First-principles data

Pb2SrO2Br2 (C2/m) by LDA (remark: doubtful) => hole effective mass m_h* harmonically averaged over directions 2.679 m₀
monoclinic silver carbonate, pressure: 7.5 GPa by HSE06 => calculated E_g^dir 2.821 eV
RuPdNi2 (P4/mmm) by PBEsol+DMFT => calculated band gap 0.0 eV
magnesium mercury oxide (Mg2HgO3) (I4/mmm) by LDA => calculated band gap 0.0 eV
scandium arsenate (P2/c) by r²SCAN => m_e* 0.85 m₀
double perovskite TaErBa2O6 by LDA+U => largest atomic spin magnetic moment 2.937 μ_B
silver(III) oxide (Fdd2), +1.5% [001] uniaxial strain by HSE06 => calculated E_g^dir 2.152 eV, strain energy 0.342 meV/atom, stress along the uniaxial loading direction (positive for tension) 0.587 GPa
ordered AgAuTe0.5Se0.5 (Cmm2) by HSE06+D3(BJ) => calculated band gap 0.7 eV
Li6Br2ICl3 (P1) by GGA-PBEsol => total (electronic + ionic) dielectric constant 5
tungsten iron silicide (WFe3Si2) (P4/mmm), +1.5% [100] uniaxial strain, lateral dimensions fixed by HSE06 => lowest optical-branch frequency at the BZ center (negative for an imaginary mode) 126.0 cm-1
Ta-Au compound Ta5Au (C2/m) by HSE06 => D(E) averaged from about 0.2 eV below to about 0.2 eV above E_F 0.585 states/eV per atom
tin lead silicide (Sn2PbSi5) (P-42m), -0.75% [001] uniaxial strain by PET-MAD-S 1.6 (machine-learned potential) => strain energy 0.276 meV/atom, stress along the uniaxial loading direction (positive for tension) -0.458 GPa